Computed values

Within r2SCAN, Zr2SrPbO6 (space group I-42m) (remark: doubtful) is found to have an electron band mass of 0.51 mₑ.
Within WC, ordered AlP0.4As0.6 (space group Imm2) (remark: doubtful) is found to have an electron band mass of 0.33 mₑ.
ZnBe2Cd2Te5 (space group R3m) was studied in PBEsol, where its electron band mass equals 0.12 mₑ.
Within PBE, Pb6SSe2Te3 (space group C2) (remark: doubtful) is found to have an electron band mass of 0.15 mₑ.
lithium fluoride (LiF) (P = 10 GPa) was studied in LDA, where its electron band mass equals 1.08 mₑ.
Within r2SCAN+rVV10, SnGeSSe (space group Pm) (+1.5% biaxial strain parallel to (001)) (remark: doubtful: the k-points may have missed a band edge, or a crossing of bands) is found to have an electron band mass of 0.36 mₑ.
wolframite-type scandium orthotantalate (-1.5% uniaxial strain parallel to [001]) was studied in PBE (remark: doubtful), where its electron band mass equals 1.70 mₑ.
Within PBEsol, ordered Hf0.25Ti0.75O2 (space group C222) (P = 12 GPa) is found to have an electron band mass of 0.57 mₑ.
Within MS2, ordered W0.75Mo0.25O3 (space group I4mm) (remark: doubtful) is found to have an electron band mass of 0.24 mₑ.
Within PBE, InBN2 (space group P3m1) is found to have an electron band mass of 0.17 mₑ.
Within PBEsol, Ca3NSb (space group Pm-3m) is found to have an electron band mass of 0.13 mₑ.
Within r2SCAN+D3(BJ), MgSn5O6 (space group P4mm) is found to have an electron band mass of 0.38 mₑ.
Ge3C5 (space group Cm) was studied in optB88-vdW, where its electron band mass equals 0.44 mₑ.
ScLiAs2O7 (space group C2) (-2.4% uniaxial strain parallel to [100]) was studied in PBEsol, where its electron band mass equals 0.58 mₑ.
Within r2SCAN, cotunnite-type CaH2 (space group Pnma) (-2.4% biaxial strain in the (010) plane) (remark: doubtful: the result may have an error that comes from the set-up or the analysis) is found to have an electron band mass of 0.72 mₑ.
Ge5Si9 (space group C2) (+1.6% biaxial strain parallel to (001)) was studied in GFN1-xTB (tight binding) (remark: doubtful: the gap is so narrow that the bands may be inverted), where its electron band mass equals 0.35 mₑ.
CdBa2B6O12 (space group R-3) (+4.5% [1-100]/[0001] shear strain) was studied in PBE, where its electron band mass equals 0.59 mₑ.
Within PBE, GaInO3 (space group Cm) is found to have an electron band mass of 0.20 mₑ.
Within PBEsol, CTi3O8 (space group P3m1) is found to have an electron band mass of 1.18 mₑ.
Within GLLB-SC, a 2D slab of Sn3SSe5 (+2% in-plane biaxial strain) (remark: doubtful) is found to have an electron band mass of 0.36 mₑ.
Within MS2, VIn2PO8 (space group Amm2) (+1.2% biaxial strain parallel to (001)) is found to have an electron band mass of 0.53 mₑ.
Within PBE+D3(BJ), AlB5N6 (space group Amm2) (P = 3 GPa) is found to have an electron band mass of 0.53 mₑ.
Within LDA, AlB3N3P (space group Imm2) is found to have an electron band mass of 0.54 mₑ.
GeWO5 (space group I4mm) was studied in PBE, where its electron band mass equals 1.05 mₑ.